Compound & Case & Method & Remark & Quadrupole coupling C_Q of ¹⁷O [MHz] \\
\hline
InGaZnO4 (amorphous, low density, 5.24 g/cm³) & O atom (bonded to 2 Ga and 1 Zn at 1.80 to 1.95 Å), quenched sample no. 3, free of defects & LAK on r²SCAN geometries & such values missed their lab check; a learned potential made the glass & 4.69 \\